Computed values

Compound	Symmetry	System	Method	Remark	Result
dissociative attachment process e + RuH(PF3)3 → H⁻ + Ru(PF3)3 in the gas phase	-	-	ωB97M-V//ωB97X-D3(BJ)	not checked against measurements; a ground state's spin is unsure	0 K thermochemical threshold energy 2.09 eV
Nb4N5	I4/m	r²SCAN geometry	LAK	-	a-axis ρ₀λ figure of merit in the constant-mean-free-path approximation 36.5 ×10⁻¹⁶ Ω m²; (ρ₀λ)_c, constant mean free path 7.15 ×10⁻¹⁶ Ω m²; product of bulk resistivity and electron mean free path ρ0λ (constant λ, conductivity averaged over directions) 15.4 ×10⁻¹⁶ Ω m²
hydroxylated α-Al2O3(0001) slab carrying 15.3 bridging OH groups per square nanometer of surface	-	surface O atom (bonded to H and 2 Al, and to Ga of the adsorbate; donating 2 H bonds to O; level with the adsorbate-free surface's top heavy atom) beside intact adsorbed GaF3, adsorption density 0.73 nm⁻²	r2SCAN on r2SCAN+rVV10 geometries	-	ground-state QTAIM charge of O -1.45 e; QTAIM charge of O in the presence of the core hole, including the hole's charge -0.92 e
surface reaction SiCl* + H* → HCl* + Si* on the Ir(111) surface	-	-	harmonic transition-state theory on r2SCAN+rVV10//rev-vdW-DF2	the same calculation in rev-vdW-DF2 missed its lab check on barriers	log10 of the site-normalized forward rate constant in s⁻¹ at unit coverages, 200 °C -8.6; log10 of the site-normalized forward rate constant in s⁻¹ at unit coverages, 300 °C -4.9; log10 of the site-normalized forward rate constant in s⁻¹ at unit coverages, 400 °C -2.2; log₁₀(k_−1/s⁻¹), reverse step, per site with θ = 1 for each reacting adsorbate, T = 300 °C 10.2
zinc-blende AlP	F-43m	S on P's site, charge +1	r²SCAN	-	isotropic on-site force constant of S 8.2 eV/Å²
amorphous Si3N4 with 4.3 NH2 and 4.3 NH per nm²	-	reaction N-H* + SiMe3(NMe2) → N-SiMe3* + HNMe2 (first ligand exchange), 1.16 nm² cell	r2SCAN+rVV10	its edge-sharing tetrahedra may be unusually reactive; one patch of a glass that a learned potential made	change in zero-point energy from the separated reactants to the separated products 0.05 eV
HfO2	P42/nmc	N on O's site, with the pure elements as reservoirs	HSE	an unsure finite-size correction; not checked against measurements	charge-state +5 formation energy (EF at the VB maximum) -5.32 eV
reaction MoCp(NH)* → Mo(NH)* + (Cp)* on Mo/N-terminated β-Mo2N(001)	-	-	rev-vdW-DF2	the saddle has no imaginary mode on a rigid slab; close to its periodic image, so may depend on the cell's size; a much lower path may exist; DFT didn't follow the whole path	molybdenum-carbon distance in the activated complex (bond being broken) 2.80 angstrom; net Bader charge on the adsorbate in the activated complex -1.17 e; zero-point energy correction to the forward activation energy -0.18 eV
V_O–2H complex near the interface of a-HfO2 on a-InGaZn4O7	-	within non-crystalline InGaZn4O7, 0.6 Å from interface no. 1	r²SCAN	one site in one model; shallow levels aren't counted; the passivant doesn't stay bonded at the defect; a nearby site is lower; a lower state of another sort isn't counted	stable charge state at the a-InGaZn4O7 VBM 4 e; q at EF = E_CBM of amorphous InGaZn4O7 2 e
gas-phase reaction ZnHF → ZnF + H	-	-	ωB97M(2)//PBE0-D3(BJ)	-	enthalpy of bond dissociation at 298 K 340.9 kJ mol⁻¹
ZnSe	F-43m	S on Se's site at the coherent twin boundary on (111), a rotation twin, charge 0	HSE06 on r2SCAN geometries	not checked against measurements	ΔE_seg (site adjacent to the fault plane, nearest position, negative = segregation favored) 0.000 eV; segregation energy at the lowest-energy site near the fault (negative = bound) 0.000 eV
pristine monoclinic ZrO2(-111)	-	surface O atom (bonded to 3 Zr, and to Hf of the adsorbate; 0.4 Å below the adsorbate-free surface's top heavy atom) beside intact adsorbed Hf(NMe2)4, adsorption density 0.75 nm⁻²	PBEsol ΔSCF on r2SCAN+rVV10 geometries	its lab check passed, but had no case like this	O 1s BE (vs. E_vac of the adsorbate-free surface, one-point calibration to experiment) 535.17 eV; O 1s CLS relative to the substrate component -0.17 eV